First-principles data

PBEsol on r2SCAN+rVV10 geometries gives a free-standing (-111) film of 6 cation layers cut from monoclinic (P21/c) ZrO2 (bare, doped with 1 Hf for Zr per 44 Å² cell, dopants in the outermost cation layer) (remark: the same calculation in r2SCAN+rVV10 missed its lab check) a segregation energy from the film's middle (negative if favorable) of 0.060 eV per Hf.
RPBE on r2SCAN geometries predicts that Sn on N's site in Ta4N5 in I4/m (the lowest of the inequivalent sites, rich limits set by the pure elements or spontaneous vacancies, ignoring other compounds) (remark: not checked against measurements) has a solution energy (Ta-rich, Sn from bulk Sn) of 4.96 eV and a solution energy (N-rich, Sn from bulk Sn) of 6.38 eV.
r2SCAN+rVV10 predicts that initially bare monoclinic WO3(001), after replacing 1.8 O per nm² by 2 F each (1.08 nm² cell) has a shift of the vacuum level from the unmodified surface (against the potential deep in the slab) of 0.68 eV.
hybrid DFT (HSE06) gives a •N≡Si2Al dangling bond with an added H, near the interface of Si3N4 on polar-face Al0.25Ga0.75N (1.1 Å into the amorphous Si3N4 from interface 1, the metal face, (0001), of Al0.25Ga0.75N against Si3N4) (remark: one site in one model; shallow levels aren't counted; a lower structure may be missing) a stable charge across the gap of Al0.25Ga0.75N of 0.00 e.